According to dielectric-dependent PBE0, amorphous Al0.5Ti0.5O1.07N0.46 on a GaN substrate (remark: a learned potential made the glass) has a calculated insulator gap of 4.10 eV.